Calculated properties

At the HISS level, Ta2Nb2Pt in Cm (+2.4% uniaxial strain along [010]) shows a volume per atom of 17 A^3/atom. According to PBEsol, Mg3NiO4 in Pm-3m has a largest local magnetic moment (spin contribution) of 1.281 μ_B.